DFT results

Na4BrF3 (space group Pm-3m) | PBE | K0 31 GPa